Be₂F₈LiNa₃ (P2₁/c, no. 14) was studied in r2SCAN, where its formation energy from the elements equals -3.27 eV/atom.
neodymium metaborate (NdB₃O₆) (Pbcn, no. 60) (window: 1350 1650) was studied in r2SCAN, where its position of the strongest infrared absorption line in the range 1350 to 1650 cm⁻¹ equals 1377 1/cm, its maximum IR mode intensity (1350–1650 cm⁻¹) equals 2742 km/mol per formula unit, its summed intensity of all IR-active modes within 1350–1650 cm⁻¹ per unit volume equals 36.61 km/mol per Å³, its fraction of the full-spectrum IR intensity in the strongest line between 1350 and 1650 cm⁻¹ equals 28 % and its maximum phonon frequency ω_max at the Gamma point (no NAC) equals 1605 1/cm.
Ag₂Mn (I4/mmm, no. 139) was studied in r2SCAN, where its formation energy from the elements equals 0.03 eV/atom.
Sc2Pt2BiSb (P-4m2) was studied in HSE06, where its total magnetic moment per atom equals 0.00 μB per atom.
CoMn₇ (Im3̄m, no. 229) was studied in r²SCAN, with independent particles, where its extinction coefficient κ of the film at a wavelength of 193 nm equals 1.74, its index of refraction of the film at 193 nm equals 1.05 and its thickness for OD 3 at 193 nm equals 65 nm.
Within BSE on r²SCAN, MgB7 (Imma) is found to have a B K-edge XLD of 1.70 Mb.
Within HISS, Al₂GeN₄Zn (I4̄, no. 82) is found to have a calculated electronic band gap at the HISS level of 5.03 eV and a calculated Eg^dir − Eg (HISS) of 0.00 eV.
Within r²SCAN+rVV10, Zr3Te2I6 (P-3m1) (remark: the magnetic order is undecided) is found to have a total magnetic moment per atom of 0.00 μB per atom.
Within r2SCAN, Pr3YN4 (I-43m) (remark: 4f moments left out) is found to have a total magnetic moment per atom of 0.00 μB per atom.
HfN₂Ta₂ (R3̄m, no. 166) was studied in r2SCAN, where its formation energy from the elements equals -1.29 eV/atom.
Within r2SCAN, NdHf3S6 (I41/amd) is found to have a V/N of 22.4 Å3/atom.
Within r²SCAN+U, HfLi₂NiO₄ (P2/c, no. 13) is found to have a V/N of 9.7 Å3/atom.